* Si(110) slab with H atoms on the remaining surface sites, loss peak (mostly the antisymmetric deformation of CH3 bonded to Si) in the infrared difference spectrum (after less before, reacting groups only, field normal to the surface, 20 cm-1 line width) of the step SiH2CH3* → SiH* + CH4(g) (at two bonded surface atoms (Si-SiH2CH3 and Si-H)), supercell cross-section 1.3 nm²: r2SCAN+rVV10 (remark: the product may have lower forms) harmonic wavenumber 1443 cm-1
* (101) surface of α-cristobalite SiO₂ with 4.9 NH₂ groups per nm², loss peak (mostly the scissor of NH2 bonded to Si; the higher in wavenumber of 2 such) in the infrared difference spectrum (after less before, reacting groups only, field normal to the surface, 20 cm-1 line width) of the step N-H* + HfCl4 → N-HfCl3* + HCl, supercell cross-section 1.6 nm²: r2SCAN+rVV10 (remark: such values missed their lab check in r2SCAN+rVV10; one of several forms of this termination; the product may have lower forms) harmonic wavenumber 1601 cm-1